## an O vacancy with added H near the interface of amorphous Al2O3 on amorphous InGa3Zn2O8, 2.6 Å into the amorphous InGa3Zn2O8 from interface 1
r²SCAN results
remark: one site in one model; one charge is only metastable; the glass itself may hold the carrier; the passivant doesn't stay bonded at the defect; includes a wider rearrangement of the stack; the same calculation in HSE06 missed its lab check
+3/+1 trap level above the valence band edge of amorphous InGa3Zn2O8: 1.74 eV

## F interstitial near the amorphous HfO2/amorphous InGa3Zn2O8 interface, amorphous HfO2 side of interface 1, depth 0.1 Å, bound to 1 Hf and 1 Zn in the +1 charge state, 2 Hf and 1 Zn in the -1 state
HISS results
remark: one site in one model; the same calculation in HSE06 missed its lab check
+1/0 trap level above the valence band edge of amorphous InGa3Zn2O8: 1.92 eV
0/-1 trap level above the valence band edge of amorphous InGa3Zn2O8: 1.84 eV